{"formula": "NiAl (CsCl prototype), Σ5 (210)[001] symmetric tilt GB, Ru on Al site", "case": "optimal segregation site, A = 0.73 nm² per solute atom", "xc": "r2SCAN meta-GGA", "closest Ru-Al separation at the solute atom [Å]": 2.60, "closest Ru-Ni separation at the solute atom [Å]": 2.61, "Bader charge on the Ru solute atom [e]": -1.67, "Hirshfeld magnetic moment of the ruthenium solute [μ_B]": 0.00, "V_Vor(Ru solute) [Å^3]": 13.7}